Computed values

compound & symmetry & system & method & result & expt. \\
\hline
Rh$_{6}$SnSb & Fm$\bar{3}$m, No. 225 & - & PBEsol & volume 15 Å^3/atom & - \\
ZrTaO$_{4}$F & P222$_{1}$, No. 17 & - & TM & computed bandgap 3.2 eV & - \\
Li$_{3}$Tl$_{2}$Br$_{5}$ & C2/m, No. 12 & - & HSE06 & E$_{form}$ -1.4 eV per atom & - \\
YN & P63/mmc & - & PET-OMat-S (machine-learned potential) & E$_{form}$ -1.7 eV per atom & YN (cubic, Fm-3m): formation enthalpy = -299.2 kJ/mol (298 K) \\
sodium lutetium sulfide & R$\bar{3}$m, No. 166 & - & r2SCAN & static dielectric constant κ 12 & - \\
Fe$_{3}$CoPd$_{2}$ & P4/mmm, No. 123 & - & PBEsol & softest optical mode frequency at q = 0 (negative if unstable) 88.10 1/cm & - \\
Cd$_{3}$ZnTe$_{4}$ & Amm2, No. 38 & +3% [100] uniaxial strain & HSE06 & maximum first-shell Te–neighbour separation r$_{max}$ 2.852 Å; average strain perpendicular to the loading direction -0.940 % & - \\
Sn9Si & I-4 & - & r2SCAN & average nearest-neighbor distance ⟨d$_{NN}$⟩ 2.727 Å; lattice parameter a 10.20 Å; unit cell dimension c 6.454 Å; Sn–neighbour distance averaged over the 4 closest atoms 2.815 Å & - \\
Y$_{6}$AlGaN$_{2}$ & Fm$\bar{3}$m, No. 225 & [110]–[001] shear strain: +6.75% & r²SCAN+SOC & average DOS within approximately ±0.2 eV of the Fermi level 0.384 states/eV per atom; elastic strain energy 20.80 meV atom⁻¹; tangential stress 4.579 GPa & - \\
CrNi$_{4}$ & I4/m, No. 87 & - & TM & volume 10 Å^3/atom & - \\
Rb2CsIrO6 & Fm-3m & - & vdW-DF-cx & E$_{form}$ -1.2 eV per atom & - \\
Na$_{2}$InGaS$_{4}$ & I$\bar{4}$2m, No. 121 & - & PET-MAD-S 1.6 (machine-learned potential) & G$_{VRH}$ 9.58 GPa; isotropic Young's modulus in the Voigt–Reuss–Hill (VRH) scheme 26.74 GPa; c$_{11}$ 51.23 GPa; c$_{12}$ 45.95 GPa; c$_{13}$ 30.23 GPa; c$_{33}$ 70.21 GPa & - \\
CuAu-I ordered InGaAs$_{2}$ & - & - & PBEsol & softest optical mode frequency at q = 0 (negative if unstable) 58.14 1/cm; lattice thermal conductivity (κ$_{xx}$ + κ$_{yy}$ + κ$_{zz}$)/3 at 300 K 18.28 W/(m·K); in-plane (⊥ c) lattice thermal conductivity at 300 K 18.59 W/(m·K); c-axis lattice thermal conductivity at 300 K 17.68 W/(m·K); direction-averaged lattice contribution to the thermal conductivity at 300 K with every element isotopically pure 18.37 W/(m·K) & In0.5Ga0.5As (alloy, F-43m): thermal conductivity = 0.05 W/(cm K) (polycrystal, lattice part, minimum of the alloy series) \\
Y$_{3}$Sb$_{2}$Te & P$\bar{3}$m1, No. 164 & - & PBEsol & incompressibility 65 GPa & - \\
Dy$_{2}$O$_{2}$Se & P$\bar{3}$m1, No. 164 & - & r2SCAN & E$_{form}$ -3.2 eV per atom & - \\
sodium bismuth titanate & C2/m, No. 12 & - & PBEsol & volume 15 Å^3/atom & - \\